the (100) InGaSSe surface [P2/m, no. 10] (18.9 Å film) was studied in EV93, where its computed E_gap equals 0.00 eV.

the (100) Cs2RbNbOF5 surface [I4mm, no. 107] (9.9 Å film) was studied in HSE06 (remark: doubtful: the average over energy may be far from the value at the Fermi level itself, and can even change the other way), where its electronic density of states near the Fermi level (within about 0.2 eV) equals 0.554 states/eV per atom.